Ti$_{4}$Si$_{3}$Ge in P2/m, #10 (-0.8% strain applied along the [001] axis) was studied in GGA-PBEsol, where its density of states within about 0.2 eV of the Fermi level equals 0.516 states/eV per atom, its energy relative to the unstrained cell equals 0.614 meV/atom and its uniaxial stress, positive in tension equals -1.429 GPa.
GeTiCSn in P3m1, #156 was studied in GGA-PBEsol, where its density of states within about 0.2 eV of the Fermi level equals 0.685 states/eV per atom and its mean Fermi velocity equals 2.730 10⁵ m/s.
Ge7C in P-43m (+1.5% biaxial strain in the (001) plane) was studied in GFN1-xTB (tight binding), where its density of states within about 0.2 eV of the Fermi level equals 0.098 states/eV per atom, its energy relative to the unstrained cell equals 3.711 meV/atom and its mean in-plane stress, positive in tension equals 1.799 GPa.
VSnS4 in Cmmm (at 1.5 GPa) was studied in GGA-PBEsol, where its density of states within about 0.2 eV of the Fermi level equals 0.388 states/eV per atom, its spin polarisation near the Fermi level equals 64.10 % and its largest spin moment on one atom equals 1.066 μB.